Calculated properties

Compound; Symmetry; System; Functional; Remark; Result; observed
SiHI2 adsorbed on Si-terminated Mo3Si(110) precovered with 5.9 O per nm²; -; lateral cell area: 1.35 nm²; rev-vdW-DF2; "this method missed its lab check on clean surfaces; the layer rearranges into a higher form than its reference, and a lower one may exist"; formation energy w.r.t. HI(g) + SiH4(g) + H2(g) -3.02 eV; -
penetration of atomic chlorine into the silicon-terminated (10-12) surface of NbSi2; -; 1.0 chlorine atoms nm⁻², surface to subsurface (depth ≤ 2.15 Å), most stable site in each region; r²SCAN+rVV10 + harmonic transition-state theory on rescaled rev-vdW-DF2 geometries and vibrations; "not checked against measurements; a host atom moved far off its site; a lower route may have been missed; rough, as the saddle is mainly a motion of other atoms"; "rate constant at 200 °C expressed as log₁₀(k/s⁻¹) -63.8; rate constant at 300 °C expressed as log₁₀(k/s⁻¹) -50.5; rate constant at 400 °C expressed as log₁₀(k/s⁻¹) -41.2"; -
free-standing (001) slab of monoclinic (P21/c) Hf0.5Zr0.5O2 with 6 cation layers; -; alternating Hf and Zr planes, 1 × (2 N substituted for 3 O) per 27 Å² cell on each surface; r²SCAN on r²SCAN+rVV10 geometries; not checked against measurements; absolute difference in E_vac between the top and bottom surfaces 0.04 eV; -
cubic GaP; -; Li in an interstitial position; DD-RSH-CAM + a hydrogenic model with r²SCAN's band mass; "a lower state may be missing; this method missed its lab check"; "(+1/0) defect level above the top of the valence band 2.28 eV; (+1/0) defect level below the bottom of the conduction band 0.03 eV"; GaP (F-43m): defect level below the conduction band 88.3 meV (for Li, interstitial donor B, C3v symmetry, ionization energy, photoluminescence)
pristine Cu(111); -; "Cl atom (bonded to Al, and to Cu of the surface; one of 2 alike) of intact adsorbed AlMeCl2, adsorption density 1.14 nm⁻²"; PBEsol ΔSCF on r²SCAN+rVV10 geometries; not checked against measurements; core-level Cl 2p3/2 binding-energy shift (relative to Cl bonded to Al in gaseous AlMeCl2, after adding the adsorbate-free surface's work function) -2.40 eV; -
pristine Co(0001); -; "surface Co atom (bonded to 9 Co, and to Cl and Hf of the adsorbate; 0.1 Å above the adsorbate-free surface's top heavy atom; one of 2 alike) beside intact adsorbed HfCp2Cl2, adsorption density 1.19 nm⁻²"; r²SCAN+rVV10; -; "d_min(Co–Co) 2.42 angstrom; largest bond length d(Co–Co) 2.54 angstrom; cobalt–chlorine bond distance to the adsorbate 2.42 angstrom; cobalt–hafnium bond distance to the adsorbate 3.04 angstrom"; -
cubic Y2O3; -; complex of a Zr-on-Y substitution and a Ca-on-Y substitution, charge -1, spin 1/2, on the Y site with 6 O at a mean 2.28 Å and the Y site with 6 O at a mean 2.28 Å, about C1 symmetry, nucleus: Y with 6 O at 2.24 to 2.37 Å, 3.81 Å from the atom with the most spin; r²SCAN on HSE06 geometries; -; local spin population from Voronoi analysis 0.110 electrons; -
Ga2O3 in the amorphous state; -; "O atom (bonded to 3 Ga; 2.96 Å from the defect) at an O vacancy (charge 0; the missing O was bonded to 4 Ga; nearest metals Ga at 1.2 Å, Ga at 1.7 Å, Ga at 2.2 Å, Ga at 2.5 Å and Ga at 3.5 Å)"; r2SCAN meta-GGA; "not checked against measurements; a learned potential made the glass; with the core hole its sign may differ"; "initial-state oxygen 1s core-electron binding energy minus its mean value in the film without defects 0.11 eV; defect-induced initial-state shift in the O 1s binding energy of the same atom 0.06 eV"; -
wurtzite GaN; P63mc; Fe on Ga's site next to interstitial F, net spin 3 μB at charge +1 and 4 μB at charge 0, in a metastable form at charge +1; DD-r²SCAN; "the same atoms are lower as another defect; the pair isn't bound at some charges; such values missed their lab check"; "E_em for electron capture at q = +1 (vertical, if radiative) 3.02 eV; vertical valence-band-to-defect transition energy, initial charge +1 0.67 eV"; -
Si(100)-(2×1) with coadsorbed OH and H (one pair per dimer, all OH along one edge of the dimer row); -; band of the bend of SiH bonded to three Si (2 modes per cell) at the reacting site after the step O-H* + O-HfCl3* → (O)2HfCl2* + HCl (earlier: HfCl4 binds at O-H and loses Cl as HCl), A_cell = 1.2 nm²; r²SCAN+rVV10; "not checked against measurements; the product may have lower forms"; IR intensity per cell with the field normal to the surface 0.9 km/mol; -
thermal ALD of TiN on N/Ti-terminated TiN(100) from Ti(N(CH3)2)2Cl2, then H2, then NH3; -; doses: 10 Pa for 2 s then 100 Pa for 10 s then 100 Pa for 10 s, with 5 s purges; a mean-field microkinetic model on rev-vdW-DF2 (worse than guessing on published processes); "this model missed its lab check; the model lacks some of a nitride's states, so a lack of growth may be false; growth from the precursor alone may be false; the model has no sink for the precursor's carbon, so any that stays limits growth; no growth of TiN; that may be false, as this functional puts deposition too far uphill"; "net N growth per cycle at 400 °C 0.045 atoms/nm²; net Ti growth per cycle at 400 °C 0.045 atoms/nm²"; -
rhombohedral LaAlO3; -; Cu-on-Al substitution, overall spin moment 2 μB when the defect charge is 0, 1 μB when it is -1; HSE06 hybrid DFT; such barriers missed their lab check, and real ones can be far lower; "ΔE_b for e⁻ capture (Marcus), initial charge state 0 1.47 eV; classical barrier for hole capture at charge state -1 (configuration-coordinate diagram) 0.24 eV; E_b (Marcus), hole capture, q = -1 0.18 eV"; -
reaction 5 Ti(CH3)Cl3(g) + 21/2 SiH3CH3(g) → Ti5Si3(s) + 15/2 SiH2Cl2(g) + 1/2 H2(g) + 31/2 CH4(g); -; -; r²SCAN+rVV10//rev-vdW-DF2; this method missed its lab check, putting depositions too far uphill; "electronic contribution to the reaction energy -6.61 eV; Gibbs free energy of reaction at 200 °C and 1 bar partial pressure of each gas -8.92 eV; Gibbs free energy of reaction at 300 °C and 1 bar partial pressure of each gas -9.58 eV; Gibbs free energy of reaction at 400 °C and 1 bar partial pressure of each gas -10.22 eV"; -
CoSi; P213, no. 198; P trapped at a vacancy of Co, P coordination: 6 Co + 4 Si, one Si shifted from Si site to Co site, includes vacancy creation, P source: PH3 (H2 evolved), reference for removed Co: pure element; r2SCAN meta-GGA; not checked against measurements; "solution energy E_sol excluding zero-point energy 3.80 eV; ZPE-corrected solution energy 3.62 eV"; -
A-La2O3; -; complex of an O monovacancy and a Ge-on-La substitution, charge 0, spin 1/2, on the O site with 4 La at a mean 2.39 Å, about Cs symmetry, nucleus: La with 6 O at 2.32 to 2.84 Å, 3.91 Å from the atom with the most spin; PBEsol on HSE06 geometries; this charge is never the stable one; local spin population from Voronoi analysis 0.086 electrons; -
ferroelectric orthorhombic HfO2; -; complex of a F-on-O substitution and a F-on-O substitution, charge -1, spin 1/2, on the O site with 3 Hf at a mean 2.10 Å and the O site with 4 Hf at a mean 2.18 Å, about C1 symmetry, nucleus: Hf with 5 O at 2.10 to 2.21 Å and 2 F at 2.12 to 2.20 Å, 3.44 Å from the atom with the most spin; HSE06 hybrid DFT; "this charge is never the stable one; the electron may be partly the host's own"; "local spin population from Voronoi analysis 0.177 electrons; N_s↑ − N_s↓ in the atom's PAW sphere 0.002 electrons; local p-channel spin population (PAW-sphere projection) 0.003 electrons; atomic d spin population ρ_d (PAW sphere) 0.140 electrons"; -
anatase TiO2 (001), hydroxylated with 4.7 terminal OH per nm², at a HF coverage of 4.7 per nm²; -; A = 1.28 nm² per surface cell; RPBE//r²SCAN+rVV10; a rebuilt layer, which a real surface needn't reach; change in vacuum level on surface modification, aligned to the potential in the slab interior -0.74 eV; -
cubic ZnS (F-43m) doped with Al on 1.56% of the Zn sites (4.0×10²⁰ cm⁻³); -; non-SOC calculation, ordered array of neutral impurities, host at its undoped r2SCAN lattice constants; TASK on r²SCAN geometries; not checked against measurements; "relative band velocity at E_F (doped/undoped, with the dopant-array band-folding correction) 1; Bloch character of the unfolded band at the Fermi energy 98 %; Al character of the band at the Fermi surface 0.9 %; fraction of the band on the replaced host atom prior to doping, at the Fermi surface 0.7 %"; -
reaction (EtCp)* → cyclo[C(CHCH3)CHCHCHCH]* + H* on Al-terminated NiAl(100); -; -; r²SCAN+rVV10//rev-vdW-DF2; not checked against measurements; reaction energy E_rxn, non-interacting separate adsorbates -0.37 eV; -
bare W(110) surface; -; band of the N-H stretch of NH bonded to C and two W (one mode per cell) at the reacting site after the step aniline → NHPh* + H* (aniline dissociates at a bond to H), A_cell = 1.1 nm²; rev-vdW-DF2; "such values missed their lab check in r2SCAN+rVV10; the product may have lower forms"; harmonic vibrational wavenumber ν̃ 3315 1/cm; -
reaction Ru(PhEt)(chd)* → Ru(chd)* + PhEt* on Ru(0001) precovered with 7.5 O per nm²; -; 1.59 nm² cell, PhEt: ethylbenzene, chd: 1,3-cyclohexadiene; harmonic transition-state theory on optB88-vdW//rev-vdW-DF2; "the same calculation in rev-vdW-DF2 missed its lab check on clean surfaces' barriers; any barrier to entering the layer is left out; may be too fast, as any rise to the separated fragments isn't counted"; log10 of the reactive sticking coefficient at 300 °C, neglecting site blocking by the layer -2.3; -
BP (F-43m) with 6.25% of the P atoms replaced by Ge (2.7×10²¹ cm⁻³); -; non-SOC calculation, ordered array of neutral impurities, host at its undoped r2SCAN lattice constants; HSE06 on r²SCAN geometries; not checked against measurements; "change in VBM energy due to doping, with the host atom cores as reference 0.419 eV; Bloch character retained by the valence band edge 89 %; Ge contribution to the valence band maximum 8.5 %; CBM energy of the doped crystal relative to the pristine CBM, after alignment at the host cores 0.153 eV; spectral weight P_Km(k) of the conduction band edge state 98 %; projection of the CBM state onto Ge 2.7 %"; -
reaction of the F⁻ anion with the silicon nitride model compound SiF3-N(SiH3)2 to break the Si–N bond under aqueous conditions; -; with 6 extra explicit water molecules and 1 M etchant, via an associative route other than the lowest route identified; r²SCAN-D4/SMD//B3LYP-D4; "this method missed its lab check; rough, as a constrained structure stands in for a saddle; ωB97M-V's Si-N barriers are far below those from measured etch rates"; ΔG‡(25 °C, largest rise from reactants or any earlier minimum) 40.6 kJ/mol; -
H3PO4-assisted hydrolysis of the Si–Ge bond in the SiGe cluster model SiH3-GeH3 in aqueous solution; -; 3 extra explicit H2O, [etchant] = 1 M, direct route, no adduct; ωB97M-V/SMD//B3LYP-D4; "this method missed its lab check; ωB97M-V's barriers for Ge and SiGe are far above those from measured etch rates"; "ΔG‡(25 °C, largest rise from reactants or any earlier minimum) 120.1 kJ/mol; decadic logarithm of the Eyring–Polanyi rate per bond in s⁻¹ at 25 °C with etchant at 1 mol dm⁻³ -8.2; common logarithm of the per-bond second-order rate constant k_2 in L mol⁻¹ s⁻¹ (Eyring theory, 25 °C, infinite dilution) -8.2"; -